Task: estimate the r2SCAN result for Al substituting for Si at the coincidence interface of Si-terminated CoSi2(111) with Ru(0001) (most stable site, one solute atom per 0.86 nm², matched at 7:13 surface cells, rotated by 5.2°, Ru strained by 2% and 2%) (remark: an idealized interface, with no sites tried inside the Ru).
Answer: shortest Al-Co distance from the solute 2.34 Å, shortest Al-Si distance from the solute 2.62 Å, shortest Al-Ru distance from the solute 2.73 Å, Bader charge of the Al solute 2.19 e and Voronoi volume of the Al solute 13.4 Å³